Simulation summary

compound	symmetry	method	remark	result
CaCu2O4	I4_1/a	r²SCAN	no self-trapped carrier was found	self-trapping energy EST for electrons 0.00 eV; EST (electron localised on a metal or metalloid) 0.00 eV
pyrochlore scandium disilicate	Fd-3m	r²SCAN	-	self-trapping energy EST for electrons 0.60 eV; depth of the electron polaron state below the conduction band minimum 1.41 eV